Simulation summary

| Compound | Case | Theory | Remark | Result |
|---|---|---|---|---|
| an N dangling bond (backed by two Al and one Ga) near the interface of Si3N4 on the polar faces of Al0.25Ga0.75N | 0.8 Å into the Al0.25Ga0.75N from interface 2, the N face, (000-1), of Al0.25Ga0.75N against Si3N4, total charge 0, reaction: N-H + H′2 → N-H′ + HH′ | HISS | one path at one site in one model; an end point may not be fully relaxed; not checked against measurements | E_rel of the initial state (ref. charge-neutral passivated site alone and free H2) 0.33 eV |
| a Si dangling bond (backed by three Si) near the interface of Si2N2O on Si(001) | 1.0 Å into the Si from interface 2, total charge 0, reaction: Si-H + H′2 → Si-H′ + HH′ | r2SCAN meta-GGA | one path at one site in one model; the same calculation in HSE06 missed its lab check | E_rel of the initial state (ref. charge-neutral passivated site alone and free H2) 0.80 eV; energy of the transition state with respect to a lone neutral passivated site and a free H2 molecule 2.66 eV; final-state energy E_FS measured from the neutral passivated site and gas-phase H2 at infinite separation 0.80 eV |